First-principles data

When NaSi₂N₃ [Cmc2₁, #36] is calculated with HSE, the calculated least direct gap is 5.83 eV.